Calculations on SnWS2TeSe [P3m1] with rVV10 (remark: doubtful: the cell and its end members may not have kept one structure) yield an energy of mixing from SnWS2Se2 and SnWS2Te2 in the P3m1 structure of 49.66 meV/atom.